DFT results

Task: estimate the HSE06 result for the Ni_Fe defect (site 2 of 2) in rhombohedral Mn3Fe4 (R3, #146) (1-in-20 replacement) (remark: doubtful: this method may have relaxed the cell to another structure than the given one).
Answer: substitutional energy -0.37 eV

Q: What does HSE06 give for the W_Cd defect in wurtz-stannite Cu2CdSiS4 (1-in-4 replacement)?
A: The substitutional energy is 4.20 eV.

Task: estimate the LDA result for Na substituting for Ca (20-fold site) in CaNi2Ga (C2/m) (1 in 9) (remark: doubtful: it includes the strain energy of another functional's geometry).
Answer: substitutional energy 1.01 eV

Task: estimate the r²SCAN result for the Zr_U defect in cubic USi3 (Pm-3m, #221) (1-in-8 replacement).
Answer: substitutional energy 0.63 eV

Task: estimate the PET-OMAD-S (machine-learned potential) result for the Sc_Pt defect (site 3 of 3) in tetragonal Pt3Al (P4/mbm, #127) (1-in-24 replacement) (remark: doubtful: a label or description may not fit the structure that was computed).
Answer: substitutional energy -1.95 eV

Task: estimate the SevenNet-l3i5 (machine-learned potential) result for the Pb_Al defect in tetragonal CoPt2Al (P4/mmm, #123) (1-in-8 replacement).
Answer: substitutional energy 2.51 eV

Task: estimate the OFR2 result for the Ta_Zr defect in hexagonal ZrCu5 (P6/mmm, #191) (1-in-6 replacement) (remark: doubtful: it includes the strain energy of another functional's geometry).
Answer: substitutional energy 1.82 eV

Task: estimate the r²SCAN result for the Cu_Pt defect in tetragonal Ru5Pt4 (I4/mmm, #139) (1-in-12 replacement).
Answer: substitutional energy 0.77 eV

Q: What does r²SCAN give for the Al_Cu defect in cubic perovskite KCuF3 (1-in-7 replacement)?
A: The substitutional energy is -7.73 eV.

Q: What does LDA give for Ga substituting for Cd (site 1 of 3) in Cd3Zn3Se2Te4 (P3m1) (1 in 12) (remark: doubtful: it includes the strain energy of another functional's geometry)?
A: The substitutional energy is 0.51 eV.

Q: What does MACE-MPA-0 (machine-learned potential) give for the Zn_Mg defect in tetragonal ordered MgIn4.5Ga0.5 (P4/mmm, #123) (1-in-4 replacement)?
A: The substitutional energy is 0.47 eV.

Task: estimate the MACE-MPA-0 (machine-learned potential) result for Mg substituting for In in Yb3InC (Pm-3m) (1 in 8).
Answer: substitutional energy 0.88 eV

Task: estimate the HSE06+D3(BJ) result for Re substituting for Ta (site 2 of 2) in 4Hb-TaSe2 (P63/mmc) (1 in 12).
Answer: substitutional energy 0.99 eV

Task: estimate the r2SCAN+rVV10 result for Pb substituting for In in InGeTe (R-3m) (1 in 8).
Answer: substitutional energy 1.13 eV

Task: estimate the optB88-vdW result for the Pd_Co defect in A15 V3Co (1-in-8 replacement) (remark: doubtful: it includes the strain energy of another functional's geometry).
Answer: substitutional energy 0.36 eV

Q: What does SevenNet-0 (machine-learned potential) give for the Ni_Zn defect in monoclinic LaZnC (C2/m, #12) (1-in-8 replacement)?
A: The substitutional energy is 0.27 eV.

Task: estimate the SevenNet-l3i5 (machine-learned potential) result for the Cl_Se defect (site 2 of 4) in monoclinic TiHf2TaSe8 (P2/m, #10) (1-in-16 replacement) (remark: doubtful: it includes the strain energy of another functional's geometry).
Answer: substitutional energy -0.31 eV

Q: What does SevenNet-0 (machine-learned potential) give for Rh substituting for Zn in Cu2ZnSnS4 (I-4) (1 in 4)?
A: The substitutional energy is 0.98 eV.

Q: What does PBEsol give for the Cd_Au defect in orthorhombic Rb4Au2SbBi (Amm2, #38) (1-in-8 replacement) (remark: doubtful)?
A: The substitutional energy is 0.79 eV.

Task: estimate the GAM result for the Sn_As defect (next to 4 Al) in trigonal ordered In0.25Al0.75As0.5Sb0.5 (P3m1, #156) (1-in-8 replacement).
Answer: substitutional energy 1.29 eV

Q: What does r²SCAN give for Re substituting for In in delafossite AgInO2 (R-3m) (1 in 7) (remark: doubtful)?
A: The substitutional energy is 1.91 eV.

Q: What does PBEsol give for the In_Hg defect (site 1 of 2) in tetragonal CuHg2GaS4 (I-4, #82) (1-in-8 replacement)?
A: The substitutional energy is -0.09 eV.

Task: estimate the r2SCAN+SOC result for Sn substituting for In in Y6RuIn2 (P31m) (1 in 6) (remark: doubtful: it includes the strain energy of another functional's geometry).
Answer: substitutional energy -0.91 eV

Q: What does PBEsol give for the Ga_Sn defect in tetragonal YRh2Sn (I4/mmm, #139) (1-in-8 replacement)?
A: The substitutional energy is 0.15 eV.